Simulation summary

Calculations on the (01-12) rhombohedral Zn3Al2Se6 surface [No. 146] with r2SCAN (remark: perhaps lowered by a distortion) yield a γ_surf of 0.6 J/m^2.
Calculations on orthorhombic BeSnAsP [No. 24] with r2SCAN yield a net spin moment of 0.0 μB/atom.
With r2SCAN, we obtain for half-Heusler ScNiSb [F-43m] a D_calc of 6.67 g/cc, a formation energy ΔE_cp relative to the most competing phases of -238 meV atom⁻¹ and an E_coh of 4.71 eV/atom.
With PBEsol, we obtain for BaMg2P2 [P-3m1] (temperature: 300) a largest principal value of the PBEsol BTE lattice thermal conductivity tensor at room temperature of 6.22 W m-1 K-1, an average lattice thermal conductivity of the isotopically pure crystal at room temperature (BTE, PBEsol) of 5.85 W m-1 K-1, a 4ph share of the total scattering rate of heat-carrying phonons in a PBEsol phonon BTE calculation at room temperature of 4.0 %, a MFP above which phonons contribute half of κ_L at room temperature from the Boltzmann transport equation with PBEsol of 50.8 nm, a lattice thermal conductivity along the a axis at room temperature from the Boltzmann transport equation with the PBEsol functional of 6.22 W m-1 K-1 and a κ_ph,b (300 K, PBEsol BTE) of 6.22 W m-1 K-1.
Experiment gives CuInS1.5Se0.5 (alloy, I-42d) a band gap of 1.3 eV (film, spray pyrolysis). With HSE06, we obtain for Cu2In2SeS3 [C2] a theoretical band gap of 1.2 eV.
Calculations on monoclinic scandium oxyorthosilicate (Sc2SiO5) [No. 15] with r2SCAN yield a modulus of rigidity of 77 GPa and a Young's modulus of elasticity of 200 GPa.
Calculations on the (310) surface of In3AlAs4 [P-43m] with r2SCAN+rVV10 (remark: perhaps lowered by a distortion) yield a γ_surf of 0.9 J/m^2.
With r2SCANh, we obtain for Ba(N3)Cl [P21/m] a net spin moment of 0.0 μB/atom.
Calculations on CdAlBiTe [R3m] with perturbation theory (r2SCAN) yield a high-frequency dielectric constant ε_∞ used in the AMSET calculation of 11.5.
With phonons alone in PBEsol, at 300 K, we obtain for cubic YZr3N4 [No. 221] a 300 K mean free path of conduction electrons of 6.7 nm.
Calculations on Tb2HgO4 [C2/m] with r2SCANh yield a formation energy per atom of -2.9 eV/atom.
Calculations on monoclinic Ti5CN4 [No. 12] with r2SCAN yield a formation energy per atom of -1.8 eV/atom.
With PET-OMATPES, in a cluster expansion on structures that the potential relaxed and DFT didn't, we obtain for tetragonal NiPdGe [No. 129] (pair: Ni Pd) (remark: or higher) a T for full site disorder (MLIP-based CE) of 4000 K.
Calculations on melilite-type Na2LiBe2F7 with the Bethe-Salpeter equation for an X-ray absorption spectrum (on r2SCAN's bands) (remark: at one of F's 3 sites) yield a BSE absorption cross-section at the first F K-edge peak of 1.33 Mb.
With r2SCAN, we obtain for Mg2Zn3SeS4 [Cm] a modulus of rigidity of 27 GPa and a Young's modulus of elasticity of 72 GPa.
Calculations on tetragonal Sc2UO6 [No. 136] with r2SCAN yield a D_calc of 6.08 g/cc, a formation energy ΔE_cp relative to the most competing phases of -29 meV atom⁻¹ and an E_coh of 7.02 eV/atom.